| compound | system | functional | remark | log₁₀ of the forward rate constant kf (s⁻¹) at 200 °C | log₁₀ of the forward rate constant kf (s⁻¹) at 300 °C | log₁₀ of the forward rate constant kf (s⁻¹) at 400 °C |
|---|---|---|---|---|---|---|
| reaction Co(tmeda)Cl2* → CoCl2* + tmeda* on Si-terminated CoSi2(111) precovered with 8.1 H per nm² | 1.49 nm² cell, tmeda: tetramethylethylenediamine | harmonic transition-state theory on rev-vdW-DF2 | this method missed its lab check on clean surfaces' barriers; an adsorbed state may be short-lived; it may split as it lands; the layer has a lower arrangement that the search missed; may be too fast, as any rise to the separated fragments isn't counted | 6.1 | 7.4 | 8.3 |